{"compound": "MnP", "system": "(100)-oriented slab, thickness of about 8 Å, with substitution of the outermost P by B", "method": "DFT-PBEsol", "E_vac − E_F [eV]": 5.0}
{"compound": "TaN", "space_group": "P-62m", "system": "(10-10) surface, 16.5 Å film", "method": "AM05", "E_vac − E_F [eV]": 3.9, "experimental value": "TaN (phase not stated): work function 4.3 eV (film, approximate, gate metal)"}
{"compound": "MoZr3C4 (010) surface", "space_group": "C2/m, No. 12", "system": "t_film = 6.5 Å", "method": "DFT-PBEsol", "E_vac − E_F [eV]": 3.6}
{"compound": "Sc2TaNbO8", "space_group": "Cmmm", "system": "(010) surface, 6.9 Å film", "method": "DFT-PBE", "specific surface energy [J/m²]": 0.3}
{"compound": "Si4GeC3", "space_group": "P-43m, No. 215", "method": "DFT-PBEsol", "maximum phonon frequency at Γ (simulation cell) [cm^-1]": 650.3, "energy relative to the composition-weighted average of SiC and SiGe in their F-43m forms [meV atom⁻¹]": 388.9}
{"compound": "SnSi3", "space_group": "P3m1, No. 156", "method": "DFT-PBE", "density [g/cm3]": 3.517, "nearest-neighbor distance averaged over all atoms [Å]": 2.437, "lattice parameter a [Å]": 4.054, "unit cell dimension c [Å]": 6.734, "average nearest-neighbor distance around Si (CN = 4) [Å]": 2.477, "average nearest-neighbor distance around Sn (CN = 4) [Å]": 2.567}
{"compound": "InYTeSe (11-20) surface", "space_group": "R3m, No. 160", "system": "t_film = 4.2 Å", "method": "DFT-HSE06", "calculated direct gap E_g,dir [eV]": 2.333}
{"compound": "Se", "space_group": "P3_121, No. 152", "system": "with +3% equibiaxial strain applied parallel to (0001)", "method": "PBE+D3(BJ)", "lattice parameter a [Å]": 4.183, "unit cell dimension c [Å]": 5.049, "experimental value": "unstrained Se (gray (hexagonal), P3121): a = 4.36, c = 4.95 Å"}
{"compound": "GaIr4Zr2Sr2", "space_group": "C2/m, No. 12", "method": "DFT-PBEsol", "remark": "doubtful: it includes the strain energy of another functional's geometry", "formation enthalpy [eV per atom]": -0.4}
{"compound": "BiRbO3", "space_group": "Pm-3m, No. 221", "method": "revPBE", "near-Fermi-level density of states (DOS, window half-width ≈ 0.4 eV) [states/eV per atom]": 0.389}
{"compound": "Si2As3PO14", "space_group": "P1, No. 1", "method": "MACE-MPA-0 (machine-learned potential)", "average volume per atom [A^3/atom]": 11}
{"compound": "Sn3Si", "space_group": "P1, No. 1", "method": "DFT (LDA)", "remark": "doubtful: it includes the strain energy of another functional's geometry", "ΔH_mix from the R-3 end members Si and Sn [meV atom⁻¹]": 73.96}